crystal, space group, case, functional, remark, result
amorphous InGaZnO_x (In/Ga/Zn molar ratio 2/3/1), -, "O atom (bonded to 1 In, 1 Ga and 1 Zn; 2.75 Å from the defect) at interstitial H (charge +1; as a hydroxyl; nearest metals In at 2.7 Å, In at 2.8 Å, In at 2.9 Å, In at 2.9 Å and In at 3.0 Å)", r2SCAN, such values missed their lab check; a learned potential made the glass, ¹⁷O quadrupole coupling constant (C_Q) 5.34 MHz; asymmetry parameter η of the electric field gradient tensor 0.48
amorphous SiOCN with 11 at.% H (Si40O40N18C10H14 model), -, "reaction Si-C + NH3 → Si-NH2 + H-C of one molecule with one Si-C bond, at one 1.86 Å bond picked as typical, with the attacked Si bonded to 2 O, 1 N and 1 C, and the leaving C to 2 H and 2 Si at angles of 109°, 110° and 112° to the bond, before the molecule comes", r2SCAN+rVV10, the glass is a bond-switching model, net Bader charge of the silicon atom under attack 3.12 e; q_Bader(leaving C) -1.48 e
gas-phase reaction Ti(NiPr2)(OMe)3 → Ti(OMe)3 + NiPr2, -, -, a collision-limit estimate on r2SCAN-D4//PBE0-D3(BJ), not checked against measurements, "upper-bound log10 k(p→∞) at 200 °C, with k in s⁻¹ -10.4; upper-bound log10 k(p→∞) at 300 °C, with k in s⁻¹ -4.8; upper-bound log10 k(p→∞) at 400 °C, with k in s⁻¹ -0.8"
densified amorphous SiO2, -, "reaction Si-O + HF → Si-F + H-O of one molecule with one Si-O bond, at one 1.64 Å bond picked for a low product, with the attacked Si bonded to 4 O, and the leaving O to 2 Si at an angle of 123° to the bond, in the product", r2SCAN+rVV10, the glass is a bond-switching model, net Bader charge of the silicon atom under attack 3.27 e; q_Bader(leaving O) -1.48 e; Bader charge q of the F from the incoming molecule -0.86 e; Bader charge of the transferred hydrogen 0.67 e
cubic Sc-Cu-In compound ScCu4In, No. 216, after r2SCAN structural relaxation, HSE06, -, vF (Fermi-surface average) 4.78 ×10⁵ m/s
alpha-trizinc diphosphide, -, -, optB88-vdW//rev-vdW-DF2, not checked against measurements, "ΔfH at T = 298 K, harmonic, referenced to Zn(s) + black P -0.216 eV per atom"
deprotonation of [Cu(C6H4O2)(H2O)2] to [Cu(C6H4O2)(OH)(H2O)]⁻ and H⁺ in aqueous solution, -, "ligand, in any protonation state: catecholate", PBE0-D3(BJ)/SMD//B3LYP-D4 with no outer waters and a literature proton hydration energy, "the same calculation in ωB97M-V/SMD missed its lab check; the method's mean absolute error on like measurements is 4.1 log units; a ligand is largely a radical, so the oxidation state is only formal", pK_a at 25 °C 5.9
"surface reaction CH3NH2_ads → CH3_ads + NH2_ads on tetragonal WSi2(112), Si termination", -, -, rev-vdW-DF2, not checked against measurements, reaction energy for separately adsorbed reactants and products -1.26 eV
β-Si3N4(0001) surface with 6.0 OH and 6.0 NH groups per nm², -, "surface N atom (bonded to 2 Si, and to F of the adsorbate; accepting an H bond from O; 1.4 Å below the adsorbate-free surface's top heavy atom) beside reacted F2 (split into HF (with H from the slab, with no bond to the surface) and F (on N)), adsorbed at an areal density of 0.67/nm²", r2SCAN ΔSCF on r2SCAN+rVV10 geometries, "its lab check passed, but had no case like this; the surface is metastable, as it has a lower form; other products may be lower", initial-state part of BE(N 1s) − BE(substrate N 1s) 2.15 eV
gaseous SiMe2(tBu), -, name: (tert-butyl)dimethylsilicon, ωB97M-V//ωB97X-D3(BJ), -, EA (adiabatic) 1.06 eV
diamond-cubic germanium, -, "Pt_Ge, total magnetic moment 1 μB for q = +1 and 0 μB for q = 0", r2SCAN + one-dimensional multiphonon theory with HSE06 coupling, "the spin is unsure; such values missed their lab check badly, and real capture can be far faster", hole capture cross section by direct multiphonon emission at room temperature for the defect in charge state 0 1.9e-14 cm²
amorphous Ga2O3, -, "O atom (neighbours Ga at 1.88 Å (which has 3 O), Ga at 1.92 Å (5 O), Ga at 1.93 Å (5 O); 2.9 Å from the defect) at an O vacancy (charge +1; the missing O was bonded to 3 Ga; nearest metals Ga at 1.8 Å, Ga at 1.9 Å, Ga at 2.2 Å, Ga at 3.4 Å and Ga at 3.5 Å)", r2SCAN, a learned potential made the glass; this form is never the stable one in HSE06, s-projected atomic spin population (PAW sphere) 0.007 electrons; l = 1 projected spin population in the atom's PAW augmentation sphere 0.069 electrons
gaseous OsOCl3⁺, -, "triplet, cation of: trichlorooxoosmium", ωB97M-V//ωB97X-D3(BJ), "the singlet is spin-contaminated, so the true gap is probably about twice this", electronic energy difference (singlet minus triplet) 0.22 eV
reaction AlH2(AsH3)(g) → AlH2(g) + AsH3(g), -, -, CCSD(T)//ωB97X-D3(BJ), not checked against measurements, bond dissociation energy (BDE) at 0 K 0.43 eV
the aqueous cleavage of the Si-F bond of Si(SiH3)3-F (a cluster model of silicon after a halogen's etch) by HO2⁻ (keeping its O-O bond), -, "3 further explicit waters, etchant at 1 mol/L, associative path", DLPNO-CCSD(T)/CBS//B3LYP-D4 plus ωB97M-V/SMD solvation, this method missed its lab check, largest free energy barrier at 25 °C measured from the reactants or any preceding on- or off-pathway minimum 40.2 kJ mol⁻¹; log10 of the pseudo-first-order Eyring rate constant per bond in s⁻¹ at 25 °C and 1 mol/L etchant 5.8
the reaction cyclo[CH(O)CH2CHCHCHCH]* → cyclo[CH(O)CHCHCHCHCH]* + H* on Rh(111), -, -, optB88-vdW//rev-vdW-DF2, the same calculation in rev-vdW-DF2 missed its lab check; the saddle is mainly another motion than the bond's breaking, "intrinsic activation energy of the surface step, from the adsorbed reactant 0.46 eV"
SiH3 adsorbed on bare α-Al2O3(0001), -, "coverage 0.73 per nm², reacted: split into SiH2 (on O) and H (on Al), 1 Si-H bond opened", ωB97M-V//r2SCAN+rVV10, not checked against measurements; other products may be lower, energy change on reactive adsorption of the gas-phase molecule (negative if exothermic) -1.52 eV
gas-phase reaction GeF3(OH) → GeF3 + OH, -, -, a collision-limit estimate on r2SCAN-D4//PBE0-D3(BJ), not checked against measurements, "upper-bound log10 k(p→∞) at 200 °C, with k in s⁻¹ -28.0; upper-bound log10 k(p→∞) at 300 °C, with k in s⁻¹ -20.0; upper-bound log10 k(p→∞) at 400 °C, with k in s⁻¹ -14.4"
4H-SiC, P63mc, "interstitial N, net spin 0 μB at charge +1 and 1 μB at charge 0", r2SCAN, -, "total mass-weighted distortion ΔQ (+1/0) 0.74 amu^½ Å; max. atomic displacement, +1/0 0.08 Å"
HfVSi, P4/nmm, r2SCAN structure, LAK + Boltzmann transport with a constant mean free path, not checked against measurements, "three-axis-averaged transverse orbital Δρ/ρ(0) at Bℓ = 100 T nm (ℓ the mean free path) 1.0 %; three-axis-averaged transverse orbital Δρ/ρ(0) at Bℓ = 1000 T nm (ℓ the mean free path) 26 %; relative resistivity change from orbital motion in a longitudinal magnetic field, averaged over three axes at Bℓ = 100 T nm 0.23 %; relative resistivity change from orbital motion in a longitudinal magnetic field, averaged over three axes at Bℓ = 1000 T nm 5.9 %"
zinc blende gallium(III) arsenide, -, "Li_Ga, charge -2, atom: Ga with 4 As at 2.40 to 2.48 Å, 4.0 Å from the defect", r2SCAN, -, net Bader charge on Ga in the ground state 0.66 e; Bader charge difference Δq of Ga (defective minus pristine crystal) -0.01 e
HCOOH* → HCOO* + H* on Mo(110) precovered with 6.2 O/nm², -, surface cell area 1.12 nm², r2SCAN+rVV10//rev-vdW-DF2, "the same calculation in rev-vdW-DF2 missed its lab check on clean surfaces' barriers; the layer rearranges into a higher form than its reference, and a lower one may exist; the barrier may be too high, as the path starts above the reactants' lowest state", "intrinsic activation energy of the surface step, from the adsorbed reactant 0.60 eV"
gas-phase dissociative ionization e⁻ + AlMe(NMe2)2 → Al(NMe2)2 + CH3⁺ + 2 e⁻, -, -, B2GP-PLYP-D3(BJ)//ωB97X-D3(BJ), not checked against measurements, 0 K thermochemical threshold energy 13.31 eV
the reaction Hf(NH)Br2* → Hf(NH)Br* + Br* on Hf/N-terminated HfN(100), -, -, RPBE//rev-vdW-DF2, this method puts whole depositions too far uphill; the program warned about an electronic state, reaction energy for separately adsorbed reactants and products -0.21 eV